diamond(111), with one H on each top C atom, after adsorbing 2.3 H per nm², periodic surface cell, 0.88 nm² in area | r²SCAN+rVV10 (remark: a rebuilt layer, which a real surface needn't reach; from a provisional projection) | mean ICOHP of the intact back bonds to C before the modification (surface C bonded to 1 H of the added atoms) -10.73 eV | mean ICOHP of the intact back bonds to C after the modification (surface C bonded to 1 H of the added atoms) -10.56 eV